* amorphous ZrO2 on amorphous Al2O3, Zr atom (bonded to 6 O at 2.03 to 2.31 Å; 2.5 Å from the defect's centre; 4.1 Å into the amorphous ZrO2 from the interface) at an O vacancy (charge +1; spin moment 1 μB; 5.6 Å into the amorphous ZrO2 from the interface) in a stack: PBEsol ΔSCF on HSE06 geometries (remark: atoms' shifts narrowly missed their lab check; one small model of the interface; includes a wider rearrangement of the stack) initial-state (IS) core-level shift ΔEIS of Zr 3d, with the mean binding energy inside the defect-free amorphous ZrO2 taken as zero 0.09 eV, total minus initial-state Zr 3d BE shift, both measured from the mean line inside the amorphous ZrO2 with the defect absent -0.66 eV